First-principles data

- Ti4N3 [I4/mmm, no. 139]: HSE06 DOS near E_F (about ±0.4 eV) 0.397 states/eV per atom
- GaIn2P2As [Cm, no. 8]: vdW-DF-cx calculated widest gap in the density of states around E_F 0.335 eV, calculated HOMO-LUMO energy gap ΔE_HL 0.335 eV
- SrScCuSeTe2 [Cmcm]: TM m_h* (harmonic average over directions) 0.328 mₑ
- AuNa2RbO2 [Pnnm, no. 58], Li_{Na} defect, substituted fraction x = 1/16: r²SCAN calculated widest gap in the density of states around E_F 2.557 eV, calculated HOMO-LUMO energy gap ΔE_HL 2.557 eV
- Sn2HfS4Se2 [C2/m, no. 12], 2D sheet, 3-layer-thick film: optB86b-vdW electron effective mass m* 0.61 mₑ
- LuLaO3 [P3m1, no. 156], (11-20) surface, 7.5 Å slab: PBEsol IP 4.20 eV
- ordered Zr3Ga0.5Al0.5 [P-6m2, no. 187], neutral V_{Zr} defect (site 2 of 2), 24-atom supercell, referenced to the pure elements: mBEEF (remark: doubtful: it includes the strain energy of another functional's geometry) formation energy 1.87 eV
- Hg3Cd3MgS7 [P1, no. 1]: LDA calculated widest gap in the density of states around E_F 0.490 eV, calculated HOMO-LUMO energy gap ΔE_HL 0.490 eV
- Ga2In2SSe3 [P1, no. 1], As_{S} defect (site 2 of 2), substituted fraction x = 1/4: r2SCAN+D3(BJ) (remark: doubtful: the moment doesn't fit the electron count, so bands are partly filled on this k-mesh) total magnetization of the cell 0.778 μB, maximum atom-resolved spin moment 0.147 μB
- Sc3Te2Se2 [C2/m, no. 12], (001) surface, 13.6 Å slab: HISS DOS near E_F (about ±0.2 eV) 0.276 states/eV per atom
- MgTiNi [P4/nmm]: LDA DOS near E_F (about ±0.2 eV) 0.843 states/eV per atom
- Sc2Se3 [C2/c], neutral Se vacancy (site 2 of 2), 30-atom cell: r²SCAN mean radial displacement of the defect's first coordination shell (positive outward) 0.164 angstrom, max. displacement of host atoms 0.237 angstrom
- Zn3Ni8Zr [P3m1, no. 156], Cd_{Zn} defect (next to 12 Ni, 1 Zn and 3 Zr), substituted fraction x = 1/9: r2SCAN+SOC (remark: doubtful: it includes the strain energy of another functional's geometry) substitution energy E_sub 0.31 eV
- NiAg2Cu4 [R3m], (11-20) surface, 6.6 Å film: HSE06 DOS near E_F (about ±0.2 eV) 0.247 states/eV per atom, degree of spin polarisation around E_F 7.86 %, maximum atom-resolved spin moment 0.974 μB
- ReTl2Cl6 [Fm-3m, no. 225]: LDA (remark: not the ground state) maximum atom-resolved spin moment 2.131 μB
- Au2PtMg3 [P4/mmm, no. 123], (110) surface, 9.0 Å slab: PBEsol (remark: doubtful) DOS near E_F (about ±0.2 eV) 0.404 states/eV per atom
- Ga4Co5Cr [P4/mmm, no. 123]: r²SCAN (remark: without LO-TO splitting) highest Γ-point phonon frequency 314 1/cm
- BiPdS [P2_13, no. 198], neutral V_{Pd} defect, 24-atom supercell, referenced to the pure elements: rSCAN (remark: doubtful: it includes the strain energy of another functional's geometry) formation energy 1.13 eV
- Al3FeTi3Si2 [P31m, no. 157], As_{Si} defect, substituted fraction x = 1/6: LAK DOS near E_F (about ±0.4 eV) 0.686 states/eV per atom
- ScPt2In [Fm-3m]: vdW-DF3-opt1 DOS near E_F (about ±0.2 eV) 0.456 states/eV per atom, mean magnitude of the group velocity on the Fermi surface 7.493 10⁵ m/s
- Ag6GeSO8 [I41/amd], Te substituting for Ag (5-fold site), 1 in 12: r²SCAN cell parameter a 6.996 angstrom, c-axis lattice parameter 18.67 angstrom, ⟨d_NN⟩ (dopant site, 2-fold coordination) 2.218 angstrom, atomic volume change ΔΩ/Ω_0 2.422 %
- SnTi2ZrS8 [P3m1, no. 156], neutral V_{Ti} defect (site 2 of 2), 36-atom supercell, referenced to the pure elements: HSE06+D3(BJ) (remark: doubtful: it includes the strain energy of another functional's geometry) formation energy 5.38 eV
- RbK5P2 [P3m1]: PET-OMAD-S (machine-learned potential) G_Hill 6.12 GPa, VRH-averaged elastic modulus E 15.97 GPa, elastic stiffness c11 23.37 GPa, elastic stiffness c12 13.08 GPa, elastic stiffness c13 5.84 GPa, elastic stiffness c33 26.87 GPa
- IrPt2 [P-3m1]: vdW-DF-cx DOS near E_F (about ±0.2 eV) 1.529 states/eV per atom, mean magnitude of the group velocity on the Fermi surface 3.908 10⁵ m/s